Calculated properties

SnPtSSe3 [Cm] by PET-OMAD-S+D3(BJ) (machine-learned potential) (remark: doubtful: it relaxed to a cell whose proportions differ from the given one's by over 8%) -> bulk modulus 60 GPa
BaAuZn2Ga [I4mm] by GGA-PBEsol -> bulk modulus 63 GPa
HgZnSe₂ [Pmc2₁, No. 26] by PET-OMAD-S (machine-learned potential) -> bulk modulus 56 GPa
Pb₃Si₃C₈ [R3m, No. 160] by MACE-MPA-0 (machine-learned potential) (remark: doubtful: it relaxed to a cell whose proportions differ from the given one's by over 8%) -> bulk modulus 142 GPa